First-principles data

compound & space group & case & functional & remark & result \\
\hline
Mg$_{14}$ZnAl & P-6m2 & H at an interstitial site & DFT-r2SCAN & - & H binding energy (one added atom) -0.14 eV; V(host + one H atom) − V(host) 3.3 Å^3; change in total cell magnetisation on addition of one hydrogen atom 0.00 μB \\
MgB$_7$ (magnesium heptaboride) & Imma & H at an interstitial site & DFT-r2SCAN & may include the filling of a band & H binding energy (one added atom) -1.29 eV \\